Formula & Space group & Method & Longitudinal speed of sound in a polycrystal [km/s] & Transverse speed of sound in a polycrystal [km/s] & Elastic Debye temperature [K] \\
\hline
Sc2Ni2Zn & Immm & GGA-PBEsol & 5.493 & 2.771 & 372.3 \\